{"compound": "monoclinic ZrO₂", "system": "(La_{Zr}–Hᵢ) defect complex", "method": "HSE06", "pair binding energy for La_{Zr} (q = 0) + Hᵢ (q = +1) ⇌ (La_{Zr}-Hᵢ) (q = +1) (isolated defects minus complex) [eV]": 0.17, "pair binding energy for La_{Zr} (q = -1) + Hᵢ (q = +1) ⇌ (La_{Zr}-Hᵢ) (q = 0) (isolated defects minus complex) [eV]": 0.40, "pair binding energy for La_{Zr} (q = -1) + Hᵢ (q = -1) ⇌ (La_{Zr}-Hᵢ) (q = -2) (isolated defects minus complex) [eV]": 0.12}
{"compound": "4H-SiC", "space_group": "P63mc", "system": "B on C's site next to interstitial C", "method": "HSE06", "remark": "B_C–C_i(+1) has rearranged away from the named sites", "pair binding energy for EF = Ev + Eg/2 (isolated defects minus complex) [eV]": 2.94}
{"compound": "monoclinic HfO₂", "system": "(Ca_{Hf}–Zr_{Hf}) defect complex", "method": "r2SCAN", "remark": "the host may rearrange around Ca_Hf–Zr_Hf(0); the host may rearrange around Ca_Hf(0)", "pair binding energy for Ca_{Hf} (q = 0) + Zr_{Hf} (q = 0) ⇌ (Ca_{Hf}-Zr_{Hf}) (q = 0) (isolated defects minus complex) [eV]": 0.04}
{"compound": "α-Al₂O₃", "system": "(Ga_{Al}–Oᵢ) defect complex", "method": "HSE06", "pair binding energy for EF = Ev + Eg/2 (isolated defects minus complex) [eV]": 0.03, "pair binding energy for neutral pair from neutral constituents (isolated defects minus complex) [eV]": 0.03}
{"compound": "ordered Hf₀.₅Zr₀.₅O₂", "space_group": "#7", "system": "(Ga_{Hf}–Sr_{Hf}) defect complex, ordered arrangement of the alloy atoms", "method": "HSE06", "remark": "the host may rearrange around Ga_Hf–Sr_Hf(0); the host may rearrange around Ga_Hf(+1); the host may rearrange around Sr_Hf(+2)", "pair binding energy for Fermi level at the host's own trapped hole's level (isolated defects minus complex) [eV]": 0.38}
{"compound": "bixbyite In₂O₃", "system": "(Hf_{In}–Mg_{In}) defect complex", "method": "HSE06", "pair binding energy for EF = Ev + Eg/2 (isolated defects minus complex) [eV]": 0.48, "pair binding energy for n-type limit, EF = Ec (isolated defects minus complex) [eV]": 0.48, "pair binding energy for neutral pair from neutral constituents (isolated defects minus complex) [eV]": 2.32}
{"compound": "quartz (SiO₂)", "space_group": "#154", "system": "(As_{Si}–Hᵢ) defect complex", "method": "r2SCAN", "remark": "As_Si–H_i(+2) is lower with its parts further apart", "pair binding energy for As_{Si} (q = +1) + Hᵢ (q = +1) ⇌ (As_{Si}-Hᵢ) (q = +2) (isolated defects minus complex) [eV]": -1.39}
{"compound": "InGaZnO₄", "space_group": "#10", "system": "(Ga_{Zn}–Vac_{In}) defect complex, ordered arrangement of the alloy atoms", "method": "r2SCAN", "remark": "Ga_Zn–v_In can rearrange into a lower defect", "pair binding energy for Ga_{Zn} (q = +1) + Vac_{In} (q = -2) ⇌ (Ga_{Zn}-Vac_{In}) (q = -1) (isolated defects minus complex) [eV]": 0.71, "pair binding energy for Ga_{Zn} (q = +1) + Vac_{In} (q = -3) ⇌ (Ga_{Zn}-Vac_{In}) (q = -2) (isolated defects minus complex) [eV]": 0.97}
{"compound": "GaN", "system": "(Be_{Ga}–Sn_{Ga}) defect complex", "method": "r2SCAN", "pair binding energy for Be_{Ga} (q = -1) + Sn_{Ga} (q = +1) ⇌ (Be_{Ga}-Sn_{Ga}) (q = 0) (isolated defects minus complex) [eV]": 0.55}
{"compound": "beta-Ga₂O₃", "system": "(In_{Ga}–N_{O}) defect complex", "method": "HSE06", "remark": "In_Ga–N_O(+5) can rearrange into a lower defect; the host may rearrange around In_Ga–N_O(+5); In_Ga–N_O(+5) may not be converged", "pair binding energy for Fermi level at the host's own trapped hole's level (isolated defects minus complex) [eV]": -1.51}